## CsGaCdCl$_6$ (P312)
DFT (r2SCAN) results
electron effective mass: 0.79 m₀

## C$_7$H$_5$I$_2$NO$_2$ (P-1)
HSE06+D3(BJ) results
calculated minimum direct band gap: 3.669 eV
harmonic mean of the directional hole effective masses: 2.047 m₀

## Pb$_2$MgSe$_3$ (Immm), +2% biaxial strain in the (001) plane
DFT (PBEsol) results
harmonic mean of the directional hole effective masses: 0.190 m₀
total energy per atom referenced to zero strain: 6.168 meV per atom
mean biaxial stress (tension positive): 1.948 GPa

## RaCrSeO$_6$ (P312), at 6 GPa
SCAN results
N(E) within ~0.2 eV of E$_F$: 0.442 states/eV per atom
DOS spin polarization near E$_F$: 100 %
maximum spin magnetic moment on a single atom: 2.057 Bohr magnetons

## FeCo2Ge4 (C2/m), +2.4% biaxial strain in the (001) plane
DFT (PBEsol) results
a-axis length: 12.40 Å
length of lattice vector b: 3.073 Å
cell parameter along the c axis: 5.904 Å
crystal density: 7.538 g cm⁻³
mean NN distance: 2.301 Å
minimum first-shell coordination distance d$_{min}$ of Ge: 2.257 Å

## AgTiSnS$_4$ (Imma), +1% uniaxial strain along [001]
DFT (r2SCAN) results
N(E) within ~0.4 eV of E$_F$: 0.305 states/eV per atom
total energy per atom referenced to zero strain: 0.341 meV per atom
uniaxial stress σ (positive in tension): 0.537 GPa

## In3Al2Ga2P2As5 (Cm)
DFT (PBEsol) results
electron effective mass: 0.05 m₀

## Ca$_2$AsI (P3m1), +3.38% shear strain between [0001] and [1-100]
DFT (r2SCAN) results
total energy per atom referenced to zero strain: -0.025 meV per atom
τ$_{shear}$: -0.006 GPa